## otherwise H-covered Si(001)-2×1, band of the Si-H stretch of SiH bonded to Ge and two Si (one mode per cell) at the reacting site after the step Si2H6(g) → Si2H5* + H* (at the two atoms of one dimer (bare Si and bare Ge)), 2.4 nm² cell
DFT (PBEsol) results
remark: not checked against measurements; the product may have lower forms
IR intensity per cell from the dynamic dipole normal to the surface: 9.2 km/mol

## α-cristobalite SiO2(101) with 4.9 single silanols per nm², band of the O-H stretch of weakly hydrogen-bonded OH bonded to Si (one mode per cell) at the reacting site before the step O-H* + Hf(MeCp)2Me(OMe) → O-Hf(MeCp)2(OMe)* + CH4, 1.6 nm² cell
DFT (PBEsol) results
remark: not checked against measurements; rough, from few k-points
per-cell infrared absorption intensity summed over x and y in the surface plane: 540 km/mol